DFT results

When the (010) surface of Cd2HgO3 (space group Imm2) (5.4 Å film) is calculated with GGA-PBEsol, the ionization potential is 5.6 eV.